Ga2O3 with an amorphous structure, Ga atom (bonded to 5 O; 3.46 Å from the defect) at interstitial H (charge -1; as H on metal; nearest metals Ga at 1.5 Å, Ga at 2.3 Å, Ga at 3.0 Å, Ga at 3.4 Å and Ga at 3.5 Å); HSE06 on r2SCAN geometries (remark: such values missed their lab check; a learned potential made the glass; usually not the lowest form at this charge; includes a lasting rearrangement of the glass); quadrupole coupling C_Q of ⁷¹Ga: 13.1 MHz
amorphous InGaZnO4 of low density (5.24 g/cm³), Ga atom (bonded to 4 O; 1.80 Å from the defect) at an O vacancy (charge 0; the missing O was bonded to 2 Ga and 1 Zn; nearest metals Ga at 1.7 Å, Ga at 1.8 Å, Zn at 1.9 Å, Zn at 2.9 Å and Zn at 3.6 Å); DFT-r2SCAN (remark: such values missed their lab check; a learned potential made the glass); quadrupole coupling C_Q of ⁷¹Ga: -18.6 MHz; field-gradient asymmetry η: 0.83
a-In–Ga–Zn–O with cation ratio In:Ga:Zn = 3:2:1, Ga atom (bonded to 4 O; 3.83 Å from the defect) at an O vacancy holding two H (charge 0; as two H on metals; the missing O was bonded to 2 In and 1 Zn; nearest metals In at 2.0 Å, Zn at 2.3 Å, In at 2.4 Å, Ga at 2.8 Å and Ga at 3.4 Å); HSE06 on r2SCAN geometries (remark: such values missed their lab check; a learned potential made the glass); quadrupole coupling C_Q of ⁷¹Ga: 29.5 MHz
a-In–Ga–Zn–O with cation ratio In:Ga:Zn = 3:1:2, Ga atom (bonded to 5 O; 3.14 Å from the defect) at interstitial H (charge -1; as H on metal; nearest metals Zn at 1.6 Å, Zn at 1.7 Å, Ga at 3.1 Å, In at 3.3 Å and In at 3.3 Å); HSE06 on r2SCAN geometries (remark: such values missed their lab check; a learned potential made the glass; usually not the lowest form at this charge); quadrupole coupling C_Q of ⁷¹Ga: -23.7 MHz
a-In–Ga–Zn–O with cation ratio In:Ga:Zn = 3:1:1, Ga atom (bonded to 4 O at 1.80 to 1.94 Å), defect-free, quenched sample 2; r2SCAN with semicore states (remark: such values missed their lab check; a learned potential made the glass); quadrupole coupling C_Q of ⁷¹Ga: 26.9 MHz
amorphous In-Ga oxide (In:Ga = 1:5), Ga atom (bonded to 5 O; to 6 O without the defect; 2.26 Å from the defect) at an O vacancy (charge 0; the missing O was bonded to 4 Ga; nearest metals Ga at 1.3 Å, Ga at 1.6 Å, Ga at 2.3 Å, Ga at 2.3 Å and Ga at 3.4 Å); DFT-r2SCAN (remark: such values missed their lab check; a learned potential made the glass); quadrupole coupling C_Q of ⁷¹Ga: 20.3 MHz; field-gradient asymmetry η: 0.43
amorphous In-Ga-Zn oxide (In:Ga:Zn = 2:2:1), Ga atom (with a share of the trapped electrons; neighbours O at 1.84, 1.92 and 2.02 Å; nearest metal In at 2.64 Å; 3.41 Å from the defect) at interstitial H (charge -1; as a hydroxyl; nearest metals Ga at 2.7 Å, In at 2.7 Å, In at 2.8 Å, In at 2.9 Å and In at 3.1 Å); DFT-r2SCAN (remark: such values missed their lab check; a learned potential made the glass; metals trap two of the electrons, and in HSE06 such forms are almost never as stable as charge +1; the sign means little, as η is near 1); quadrupole coupling C_Q of ⁷¹Ga: 26.0 MHz; field-gradient asymmetry η: 0.86
amorphous Ga-Zn oxide (Ga:Zn = 5:1), Ga atom (bonded to 4 O; 3.60 Å from the defect) at an O vacancy holding one H (charge -1; as H on metal; the missing O was bonded to 2 Ga and 1 Zn; nearest metals Ga at 1.2 Å, Ga at 1.8 Å, Zn at 2.5 Å, Ga at 3.3 Å and Ga at 3.3 Å); LAK on r2SCAN geometries (remark: such values missed their lab check; a learned potential made the glass; metals trap two of the electrons, and in HSE06 such forms are almost never as stable as charge +1); quadrupole coupling C_Q of ⁷¹Ga: -14.4 MHz
a-In–Ga–Zn–O with cation ratio In:Ga:Zn = 1:1:2, Ga atom (bonded to 4 O; 2.34 Å from the defect) at interstitial H (charge +1; as a hydroxyl; nearest metals Ga at 2.3 Å, Zn at 2.4 Å, Ga at 2.7 Å, Zn at 2.9 Å and Ga at 3.6 Å); DFT-r2SCAN (remark: such values missed their lab check; a learned potential made the glass); quadrupole coupling C_Q of ⁷¹Ga: -17.4 MHz; field-gradient asymmetry η: 0.43
a-In–Ga–Zn–O with cation ratio In:Ga:Zn = 1:1:4, Ga atom (bonded to 4 O; 3.48 Å from the defect) at interstitial H (charge -1; as a hydroxyl; nearest metals In at 2.4 Å, Zn at 2.5 Å, In at 2.6 Å, Zn at 2.6 Å and Ga at 3.5 Å); DFT-r2SCAN (remark: such values missed their lab check; a learned potential made the glass; it may ionize in a larger cell; metals trap two of the electrons, and in HSE06 such forms are almost never as stable as charge +1; the sign means little, as η is near 1); quadrupole coupling C_Q of ⁷¹Ga: 16.7 MHz; field-gradient asymmetry η: 1
a-In–Ga–Zn–O with cation ratio In:Ga:Zn = 1:3:2, Ga atom (bonded to 5 O; 3.48 Å from the defect) at an O vacancy holding two H (charge 0; as two H on metals; the missing O was bonded to 1 Ga and 3 Zn; nearest metals Ga at 1.8 Å, Zn at 2.0 Å, Zn at 2.2 Å, Zn at 2.2 Å and Ga at 3.0 Å); DFT-r2SCAN (remark: such values missed their lab check; a learned potential made the glass); quadrupole coupling C_Q of ⁷¹Ga: -20.3 MHz; field-gradient asymmetry η: 0.72
a-In–Ga–Zn–O with cation ratio In:Ga:Zn = 1:2:1, Ga atom (bonded to 4 O; 3.92 Å from the defect) at interstitial H (charge +1; as a hydroxyl; nearest metals Ga at 2.4 Å, In at 2.6 Å, In at 2.7 Å, In at 2.9 Å and In at 3.0 Å); HSE06 on r2SCAN geometries (remark: such values missed their lab check; a learned potential made the glass); quadrupole coupling C_Q of ⁷¹Ga: -10.9 MHz